## PbSeTeZn (P3m1, trigonal)
PET-OMAD-S (machine-learned potential) results
V/N: 31.6 A^3/atom

## Cu5FeZr6 (Immm, orthorhombic)
DFT (r2SCAN) results
density of states within about 0.4 eV of the Fermi energy: 0.891 states/eV per atom